First-principles data

zincblende AlP in F-43m, +0.5% biaxial strain in the (110) plane
functional: DFT-PBEsol
lowest Γ-point phonon frequency excluding acoustic modes (imaginary reported as negative): 429.3 1/cm
mean high-frequency relative permittivity: 8.333
zero-frequency electronic refractive index (directional average): 2.887
measured: unstrained AlP (F-43m): refractive index 3.03 (near band-gap wavelength); unstrained AlP (cubic, F-43m): electronic permittivity 7.6